Calculations on ordered Mg0.6Zn0.4Se (Immm) with MACE-MPA-0 (machine-learned potential) yield a ΔE_f of -0.91 eV per atom. With DFT (r2SCAN), we obtain for Ti2ZrMoGe4 (C2/m) a ΔE_f of -0.37 eV per atom. With PBE+D3(BJ), we obtain for monoclinic InSe (+2.25% uniaxial strain along [010], other dimensions held) a nearest-neighbor distance averaged over all atoms of 2.687 Å, a minimum distance from Se to its nearest neighbors of 2.687 Å and a maximum first-shell bond length around selenium of 2.741 Å. Calculations on ordered Hf0.5Ti0.5Mo (P2/m) (at 1.5 GPa) with DFT (PBEsol) yield a unit-cell edge length a of 2.867 Å, a length of lattice vector b of 4.333 Å, a lattice parameter c of 5.350 Å, a theoretical density of 10.56 g/cm3, a nearest-neighbor distance averaged over all atoms of 2.683 Å and a minimum distance from Hf to its nearest neighbors of 2.723 Å. Calculations on YGaN2 (P-6m2) with PET-OMat-S (machine-learned potential) yield a compression modulus of 127 GPa. Calculations on ordered Sn0.25Ge0.25Si0.5O2 (Pmmm) with SevenNet-0 (machine-learned potential) yield a wavenumber of the lowest-lying optical phonon at the Brillouin zone centre (negative if imaginary) of 75.59 cm^-1. With DFT (PBE), we obtain for a 2D sheet of PtSSe (+1% biaxial strain in its plane) an electron affinity (EA) of 4.50 eV. Calculations on In2Cu (R3m) with DFT (PBEsol) (remark: doubtful: it includes the strain energy of another functional's geometry) yield a ΔE_f of 0.20 eV per atom.